HSE06-D3(BJ)//r²SCAN+rVV10 gives the reaction O-GaMe2* + AcOH → O-GaMe(OAc)* + CH4 (co-reactant's ligand exchange; following O-H* + GaMe3 → O-GaMe2* + CH4; the grafted Ga is bonded to one O and one OH of the surface) on α-cristobalite SiO2(101) with a single-silanol density of 4.9 nm⁻² (slab area 1.63 nm² per cell) (remark: r2SCAN+rVV10 missed its lab check on barriers) an activation energy from the adsorbed state of 0.80 eV, a transition-state energy relative to the separated reactants of -0.21 eV and a back-reaction barrier from the surface-bound products of 0.94 eV.
ωB97M-V//r²SCAN+rVV10 predicts that the reaction S-H* + AlMe3 → S-AlMe2* + CH4 (first ligand exchange) on Ge(100)-(2×1), with one SH and one H on each dimer, and every SH on the same side of the row (1.28 nm² cell) (remark: r2SCAN+rVV10 missed its lab check on barriers) has an activation energy from the adsorbed state of 0.75 eV, a transition-state energy relative to the separated reactants of -0.07 eV, a reverse barrier height with respect to the products in their adsorbed state of 2.12 eV and an energetic span δE, max(Ej − Ei) with state j after state i, desorption included of 0.75 eV.